Calculations on the band of the symmetric C-H stretch of CH3 bonded to Si (3 modes per cell) at the reacting site before the step O-SiMe3* + [AlMe2(OiPr)]2 → O-Al2Me3(OiPr)2* + SiMe4 (earlier: SiMe3(NMe2) binds at O-H and loses NMe2 as HNMe2) on hydroxylated (101) face of α-cristobalite SiO$_{2}$ with 4.9 OH nm⁻² present as single silanols (slab model with a cell area of 1.6 nm²) with GGA-PBEsol (remark: not checked against measurements; rough, from few k-points) yield an in-plane IR intensity per cell (x + y) of 6.9 km/mol.